DFT results

triclinic Y$_{7}$GeVW$_{7}$O$_{32}$ (P1, no. 1) by r²SCAN+U (remark: the magnetic order is undecided) => magnetic moment per atom 0.17 μB/atom
rhombohedral Hf$_{3}$C$_{2}$Bi$_{2}$ (R-3m, no. 166) by r²SCAN+D4 => magnetic moment per atom 0.00 μB/atom
rhombohedral CaNd$_{2}$Pt$_{2}$ (R-3, no. 148) by r²SCAN (remark: 4f moments left out) => magnetic moment per atom 0.00 μB/atom
MgIn2Te4 (Pmn21) by r²SCAN+rVV10 => magnetic moment per atom 0.00 μB/atom
CsTi4W6In4 (P4/mmm) by PBEsol => magnetic moment per atom 0.00 μB/atom
MgCuGaSn3As6 (P3m1) by r²SCAN+rVV10 => magnetic moment per atom 0.00 μB/atom
Hf2W3Al (P-43m) by r²SCAN => magnetic moment per atom 0.00 μB/atom
orthorhombic Sm$_{2}$O$_{2}$(CO$_{3}$) (samarium dioxymonocarbonate) (Pbcn, no. 60) by r²SCAN (remark: 4f moments left out) => magnetic moment per atom 0.00 μB/atom
orthorhombic Au$_{2}$SiS$_{3}$ (Cmce, no. 64) by r²SCAN+rVV10 => magnetic moment per atom 0.00 μB/atom
monoclinic La$_{2}$WMoO$_{6}$ (P2$_{1}$/c, no. 14) by r²SCAN+U => magnetic moment per atom 0.00 μB/atom
orthorhombic AgAlO$_{2}$ (silver aluminium oxide) (Pna2$_{1}$, no. 33) by HSE06 => magnetic moment per atom 0.00 μB/atom
NiV2MoO9 (C2/m) by r²SCAN+U+rVV10 (remark: the magnetic order is undecided) => magnetic moment per atom 0.15 μB/atom